Computed values

## Ca-doped m-Hf0.75Zr0.25O2 (P21/c), 3.12 cat% Ca, with 1.56% compensating O vacancies, stress-free, one quasi-random Hf23Zr8CaO63 cell
DFT (LDA) results
ε_r^S (static, mean): 17.7
lowest principal static dielectric constant at constant strain: 14.6
second-largest principal static permittivity at constant strain: 18.5
greatest principal value of the static relative permittivity tensor at zero strain change: 20.0

## Si(110) with adsorbed H covering the rest of the surface, band of the rock of GeH3 bonded to Si (mixed with the motion of the slab's own bonds; 2 modes per cell) at the reacting site after the step Ge2H6(g) → GeH3* + GeH3* (at two bonded surface atoms (bare Si and bare Ge)), 1.3 nm² cell
DFT-PBEsol results
remark: not checked against measurements; the product may have lower forms; rough, from few k-points
I_IR per cell (in-plane, x + y): 2.7 km/mol

## a free-standing (111) film of 5 cation layers cut from polar orthorhombic (Pca21) HfO2, polar axis c, 1×2 cell, with 3 × (OH⁻ added on the positive face and H⁺ added on the negative face) per 90 Å² cell
r2SCAN+rVV10 results
remark: not checked against measurements; includes the effect of the field from its faces' net charge
excess stress per surface in the direction of the 7.11 Å cell edge (positive values tensile): 4.88 N/m
abs. excess shear stress (per face, along the 7.11 Å cell axis): 0.25 N/m

## wurtzite gallium(III) nitride (space group No. 186), N–B complex (N(i)–B(Ga)), charge +2, Cs symmetry, local vibrational mode: the 7th highest of 11, mostly of atoms other than the defect's N and B, in a phonon gap
DFT-r2SCAN results
remark: its lab check passed, but had no case like this
harmonic vibrational wavenumber: 519 cm-1
harmonic wavenumber ν̃ after ¹¹B → ¹⁰B isotope substitution of the defect boron atom: 520 cm-1
harmonic wavenumber after ¹⁴N → ¹⁵N isotope substitution at an N site 1.47 Å from the defect B atom: 510 cm-1

## monoclinic ZrO2 (space group P21/c), Co on Zr's site, charge 0, spin 5/2, about C1 symmetry, nucleus: Zr with 7 O at 2.05 to 2.26 Å, 3.8 Å from the atom with the most spin
DFT-HSE06 results
remark: hardly checked against measurements for such a metal; the isotropic part is numerically unsure by about 3 MHz; the isotropic part lacks core polarization
⁹¹Zr principal hyperfine coupling constant of smallest magnitude: -3.22 MHz
intermediate-magnitude principal value of the ⁹¹Zr hyperfine tensor: -3.34 MHz
⁹¹Zr hyperfine interaction tensor eigenvalue of greatest magnitude: -5.08 MHz

## sphalerite-type cadmium telluride, Pd atom occupying a Cd lattice site (Pd(Cd)), net spin 3 μB at charge +1 and 2 μB at charge 0
DFT-r2SCAN results
remark: such values missed their lab check
reorganization energy in charge state +1, from the optimized geometry of charge state 0: 0.15 eV
Huang–Rhys factor in charge state +1, starting from the geometry of charge state 0: 19
energy of the effective phonon mode at charge +1, 1D configuration coordinate for the +1/0 transition: 6 meV
reorganization energy in charge state 0, from the optimized geometry of charge state +1: 0.17 eV
Huang–Rhys factor in charge state 0, starting from the geometry of charge state +1: 21
energy of the effective phonon mode at charge 0, 1D configuration coordinate for the +1/0 transition: 7 meV

## aqueous cleavage of the Ge-Ge bond of Ge(OH)-Ge at a corner of a ten-atom cage cut from germanium and capped with H, as on a (111) face (a cluster model of germanium) by water, 3 further explicit waters, in pure water, associative path
PBE0-D3(BJ)/SMD//B3LYP-D4 results
remark: this method missed its lab check; no saddle was found, so a constrained structure stands in for it; in ωB97M-V/SMD it lies below a neighboring minimum, so is no barrier from that side
relative Gibbs energy of TS2 (Ge-Ge cleavage, 25 °C, separated reactants = 0): 136.3 kJ/mol

## zincblende zinc(II) selenide (space group No. 216), vacant Se site (Vac(Se)), net spin 1 μB at charge +1 and 0 μB at charge 0
DD-r2SCAN + one-dimensional multiphonon theory with HSE06 coupling results
remark: one charge is never the lowest (negative U); one vibration describes it poorly; from an extrapolated curve; other routes probably dominate; such values missed their lab check badly, and real capture can be far faster
hole capture cross-section σ_p at 300 K via direct multiphonon emission, defect charge q = 0 before capture: 3.1e-15 cm²

## (Ca, Si) co-doped layered hexagonal GaN with 8.33% Ca and 8.33% Si on the cation sites, layers held flat, clamped to the wurtzite phase's (0001) plane at -2% biaxial strain, one quasi-random Ga40Ca4Si4N48 cell
HSE06 on r2SCAN+rVV10 geometries results
remark: not checked against measurements
relative energy (wurtzite film = 0): 629.7 meV per formula unit

## an O vacancy with added F near the interface of Al2O3 on In-terminated InAs(001), 0.4 Å into the amorphous Al2O3 from interface 1, the upper cation-terminated (001) face of InAs against Al2O3
HISS results
remark: one site in one model; includes a wider rearrangement of the stack; a lower structure may be missing; not checked against measurements
energy of reaction for passivation, with the atomic chemical potential fixed by F2 molecules and E_F at the centre of the InAs band gap (negative if energy is released): -5.01 eV
passivation reaction energy (negative if exothermic) from HF, releasing 1/2 H2, Fermi level at mid-gap of InAs: -1.97 eV

## Hf0.5Zr0.5O2 + 3.12 at.% Zn (cation basis), orthorhombic Pbca, antipolar, with 1.56% of O sites empty to balance the dopant charge, clamped to the polar phase's (111) plane at -2% biaxial strain, in its own lowest orientation, one quasi-random Zr16Hf15ZnO63 cell
DFT-r2SCAN results
remark: not checked against measurements
energy above the polar Pca2_1 film: -16.6 meV per formula unit

## hexagonal wurtzite ZnO(0001) surface hydroxylated with 5.6 bridge-bonded OH per nm², reaction OH* + NH3 → NH2* + H2O (surface group's replacement), 1.08 nm² cell
ωB97M-V//r2SCAN+rVV10 results
remark: not checked against measurements; the polar slab has an unscreened field; the product isn't quite the equation's
energy of reaction between isolated reactants and isolated products: 0.40 eV
ΔE_rxn from the separated reactants to the adsorbed products, prior to desorption: -0.59 eV
E_des of the gaseous product: 0.99 eV